{"formula": "H-covered Ge(001)-2×1, with its top layer of Si", "case": "band of the scissor of SiH2 bonded to two Ge (2 modes per cell) at the reacting site before the step H* + H* → H2(g) (with both atoms from the first of two neighbouring top atoms that aren't dimerised (SiH-H and SiH-H); each site atom also has an outer H), 2.6 nm² supercell", "xc": "rev-vdW-DF2", "intensity-weighted mean harmonic frequency [cm-1]": 878}
{"formula": "β-Si₃N₄(0001) with NH₂ and NH coverages of 6.0 and 6.0 nm⁻²", "case": "band of the bend of NH bonded to two Si (2 modes per cell) at the reacting site after the step N-H* + SiH3(NiPr2) → N-SiH3* + HNiPr2, 1.5 nm² supercell", "xc": "r2SCAN+rVV10", "remark": "such values missed their lab check in r2SCAN+rVV10; the product may have lower forms", "intensity-weighted mean harmonic frequency [cm-1]": 1194, "harmonic frequency with H replaced by D [cm-1]": 1039}
{"formula": "otherwise hydrogen-terminated Si(110) surface", "case": "band of the symmetric Si-H stretch of SiH3 bonded to Ge (2 modes per cell) at the reacting site after the step Si2H6(g) → SiH3* + SiH3* (at two bonded surface atoms (bare Ge and bare Ge)), 1.3 nm² supercell", "xc": "rev-vdW-DF2", "remark": "the product may have lower forms", "intensity-weighted mean harmonic frequency [cm-1]": 2122}
{"formula": "monoclinic HfO₂", "sg": "P2₁/c, no. 14", "case": "tantalum-on-hafnium substitution adjacent to hydrogen at an interstitial site (Ta_Hf–Hᵢ), charge 0, C1 symmetry, local vibrational mode: the 3rd highest of 3", "xc": "RPBE at r2SCAN's lattice", "harmonic frequency [cm-1]": 1006}
{"formula": "alpha-quartz SiO₂", "sg": "P3₂21, no. 154", "case": "carbon-on-silicon substitution adjacent to a zirconium-on-silicon substitution (C_Si–Zr_Si), charge 0, C1 symmetry, local vibrational mode: the 4th highest of 5, in a phonon gap", "xc": "DFT-r2SCAN", "remark": "its lab check passed, but had no case like this; the structure may be metastable in r2SCAN", "harmonic frequency [cm-1]": 938, "harmonic LVM frequency (defect carbon as ¹³C instead of ¹²C) [cm-1]": 926}
{"formula": "4H-SiC", "case": "gallium-on-silicon substitution adjacent to oxygen at an interstitial site (Ga_Si–Oᵢ), 4H polytype, charge +1, Cs symmetry, local vibrational mode: the 3rd highest of 3, mainly a stretch of Si-O, in a phonon gap", "xc": "PBEsol at r2SCAN's lattice", "remark": "its lab check passed, but had no case like this", "harmonic frequency [cm-1]": 687}
{"formula": "bixbyite In2O3", "sg": "Ia-3", "case": "P on In's site, charge +2, C2 symmetry, local vibrational mode: the 2nd highest of 4", "xc": "RPBE at r2SCAN's lattice", "remark": "its lab check passed, but had no case like this", "harmonic frequency [cm-1]": 865}
{"formula": "gaseous PbOCl2⁻", "case": "doublet, anion of: dichlorooxolead", "xc": "ωB97X-D3(BJ)", "ω_1 (harmonic, 6 modes in ascending order) [cm-1]": 89, "ω_2 (harmonic, 6 modes in ascending order) [cm-1]": 94, "ω_3 (harmonic, 6 modes in ascending order) [cm-1]": 118, "ω_4 (harmonic, 6 modes in ascending order) [cm-1]": 247, "ω_5 (harmonic, 6 modes in ascending order) [cm-1]": 271, "ω_6 (harmonic, 6 modes in ascending order) [cm-1]": 440}
{"formula": "hydroxylated α-Al2O3(0001), with 15.3 bridging OH per nm²", "case": "band of the Mo-F stretch of F bonded to Mo (mixed with the bend of OH bonded to two Al; the lower in wavenumber of 2 such; one mode per cell) at the reacting site before the step O-H* + O-MoF5* → (O)2MoF4* + HF (earlier: MoF6 binds at O-H and loses F as HF), 1.4 nm² cell", "xc": "rev-vdW-DF2", "remark": "such values missed their lab check in r2SCAN+rVV10; less sure, as it couples to atoms that were held", "harmonic vibrational frequency [cm-1]": 557}
{"formula": "β-Ga2O3", "sg": "C2/m", "case": "interstitial N, charge 0, at a 3-fold site of O, C1 symmetry, local vibrational mode: the only one, mainly a stretch of O-N", "xc": "PBEsol at r2SCAN's lattice", "remark": "its lab check passed, but had no case like this", "harmonic frequency [cm-1]": 1250}
{"formula": "wurtzite GaN", "case": "scandium-on-gallium substitution adjacent to hydrogen at an interstitial site (Sc_Ga–Hᵢ), charge +1, Cs symmetry, local vibrational mode: the 3rd highest of 5, a bend or wag of H across its bond to N", "xc": "PBEsol at r2SCAN's lattice", "harmonic frequency [cm-1]": 932}